DFT-r2SCAN predicts that Ti$_3$CoAl$_3$Si$_2$ (space group P-62m, #189) has a Co quadrupolar coupling constant C$_Q$ (absolute value) of 13.1 MHz, a highest Co NQR frequency of 2.82 MHz, an aluminum electric field gradient (V$_{zz}$) of -1.62 ×10²¹ V/m², a quadrupole asymmetry parameter for aluminum of 0.34, an Al quadrupolar coupling constant C$_Q$ (absolute value) of 5.73 MHz and a highest Al NQR frequency of 1.68 MHz.
r²SCAN+U+rVV10 gives CsCuMnCl5 (space group C2/c) a Cu quadrupolar coupling constant C$_Q$ (absolute value) of 80.5 MHz, a highest Cu NQR frequency of 40.2 MHz, a manganese electric field gradient (V$_{zz}$) of 4.07 ×10²¹ V/m², a quadrupole asymmetry parameter for manganese of 0.92, a Mn quadrupolar coupling constant C$_Q$ (absolute value) of 32.5 MHz and a highest Mn NQR frequency of 8.69 MHz.
DFT-r2SCAN predicts that ThPaNi$_2$As$_2$ (space group P-3m1, #164) has a Ni quadrupolar coupling constant C$_Q$ (absolute value) of 1.17 MHz, a highest Ni NQR frequency of 0.583 MHz, an arsenic electric field gradient (V$_{zz}$) of -2.75 ×10²¹ V/m², a quadrupole asymmetry parameter for arsenic of 0.00, an As quadrupolar coupling constant C$_Q$ (absolute value) of 20.7 MHz and a highest As NQR frequency of 10.3 MHz.
DFT-r2SCAN gives Au14GeSb (space group Amm2) a Sb quadrupolar coupling constant C$_Q$ (absolute value) of 99.4 MHz and a highest Sb NQR frequency of 29.1 MHz.
DFT-r2SCAN predicts that KCuTiTeSeS (space group P21/m) has a Cu quadrupolar coupling constant C$_Q$ (absolute value) of 9.52 MHz, a highest Cu NQR frequency of 4.92 MHz, a titanium electric field gradient (V$_{zz}$) of -2.24 ×10²¹ V/m², a quadrupole asymmetry parameter for titanium of 0.58, a Ti quadrupolar coupling constant C$_Q$ (absolute value) of 13.4 MHz and a highest Ti NQR frequency of 2.76 MHz.
DFT-r2SCAN predicts that HfTi$_2$Sn (space group P4/mmm, #123) has a Ti quadrupolar coupling constant C$_Q$ (absolute value) of 34.0 MHz, a highest Ti NQR frequency of 7.28 MHz, a tin electric field gradient (V$_{zz}$) of 2.18 ×10²¹ V/m² and a quadrupole asymmetry parameter for tin of 0.00.
DFT-r2SCAN predicts that TiPdZn (space group P-3m1, #164) has a Pd quadrupolar coupling constant C$_Q$ (absolute value) of 21.1 MHz and a highest Pd NQR frequency of 6.32 MHz.
DFT-r2SCAN predicts that Na2ZrGeSe4 (space group P2/m) has a Ge quadrupolar coupling constant C$_Q$ (absolute value) of 8.49 MHz and a highest Ge NQR frequency of 1.41 MHz.
r²SCAN+rVV10 gives Y$_6$BiAs$_2$Se$_3$ (space group C2/m, #12) an As quadrupolar coupling constant C$_Q$ (absolute value) of 10.8 MHz and a highest As NQR frequency of 5.59 MHz.
DFT-r2SCAN gives Ba2Au4InGa3 (space group P-4m2) an In quadrupolar coupling constant C$_Q$ (absolute value) of 83.4 MHz and a highest In NQR frequency of 13.9 MHz.
DFT-r2SCAN gives Mg$_2$TiPd$_9$ (space group P4/mmm, #123) a Ti quadrupolar coupling constant C$_Q$ (absolute value) of 2.11 MHz and a highest Ti NQR frequency of 0.452 MHz.
r²SCAN+rVV10 gives NaSrAs (space group P-62m, #189) a Sr quadrupolar coupling constant C$_Q$ (absolute value) of 41.8 MHz and a highest Sr NQR frequency of 6.97 MHz.